First-principles data

Calculations on WLuO4 in P2/c, no. 13 (at 20 GPa) with PBEsol yield a volume per atom of 10.6 Å³/atom.

Calculations on ordered In0.2Ga0.6Al0.2Sb in R3m, no. 160 with vdW-DF-cx yield a volume per atom of 30.2 Å³/atom.

With HSE06, we obtain for SnCu2BeS4 in I-42m, no. 121 a volume per atom of 18.5 Å³/atom.

Calculations on NSe2O in P-1, no. 2 (at 1 GPa) with PET-OMat-S+D3(BJ) (machine-learned potential) yield a volume per atom of 17.1 Å³/atom.

Calculations on TlHF2 in R-3m, no. 166 (-0.5% uniaxial strain along [0001]) with vdW-DF3-opt2 yield a volume per atom of 19.5 Å³/atom.

With AM05, we obtain for CdCaK2Sb2 in P-4m2, no. 115 (+1.2% uniaxial strain along [100]) a volume per atom of 34.5 Å³/atom.

With GFN1-xTB (tight binding), we obtain for Al5P4As in I-4 a volume per atom of 21.4 Å³/atom.

Calculations on Ga2In in R-3m, no. 166 with r²SCAN yield a volume per atom of 22.9 Å³/atom.